{"compound": "hexagonal GeO2", "system": "N–Y complex (N_{O}–Y_{Ge}), charge 0, spin 1, about C1 symmetry, nucleus: Ge with 3 O at 1.74 Å and 1 N at 1.87 Å, 1.87 Å from the atom with the most spin", "method": "HSE06 hybrid DFT", "remark": "the isotropic part lacks core polarization", "principal HFCC A(⁷³Ge), smallest in magnitude [MHz]": 20.5, "principal HFCC A(⁷³Ge), intermediate in magnitude [MHz]": 20.9, "principal component of A(⁷³Ge) with the largest absolute value [MHz]": 22.5}
{"compound": "diamond-cubic Ge", "system": "Ga–N complex (Ga_{Ge}–N_{Ge}), at the measured lattice, charge -1, spin 1/2, about C3v symmetry, nucleus: Ge with 1 N at 2.08 Å and 3 Ge at 2.50 Å, with the most spin, mean of 3 alike", "method": "HSE06 hybrid DFT", "remark": "the cell is far too small for this state; sensitive to the k-mesh; the isotropic part lacks core polarization", "principal HFCC A(⁷³Ge), smallest in magnitude [MHz]": -67.4, "principal HFCC A(⁷³Ge), intermediate in magnitude [MHz]": -67.5, "principal component of A(⁷³Ge) with the largest absolute value [MHz]": -74.3}
{"compound": "zinc-blende Si0.5Ge0.5", "system": "Sn–vacancy complex (Sn_{Ge}–V_{Si}), an ordered alloy, charge -1, spin 1/2, about Cs symmetry, nucleus: Ge with 3 Si at 2.39 to 2.45 Å and 1 Sn at 3.02 Å, with the most spin, mean of 2 alike", "method": "HSE06 hybrid DFT", "remark": "sensitive to the k-mesh; the isotropic part lacks core polarization", "principal HFCC A(⁷³Ge), smallest in magnitude [MHz]": -80.4, "principal HFCC A(⁷³Ge), intermediate in magnitude [MHz]": -80.9, "principal component of A(⁷³Ge) with the largest absolute value [MHz]": -110}
{"compound": "cubic Y2O3", "space_group": "Ia-3", "system": "F–Ge complex (F_{O}–Ge_{Y}), charge -1, spin 1/2, on the Y site with 6 O at a mean 2.28 Å, about C1 symmetry, nucleus: Ge with 2 O at 1.89 to 1.92 Å, part of the defect and with the most spin", "method": "HSE06 hybrid DFT", "remark": "the isotropic part lacks core polarization", "principal HFCC A(⁷³Ge), smallest in magnitude [MHz]": -27.2, "principal HFCC A(⁷³Ge), intermediate in magnitude [MHz]": -30.1, "principal component of A(⁷³Ge) with the largest absolute value [MHz]": -115}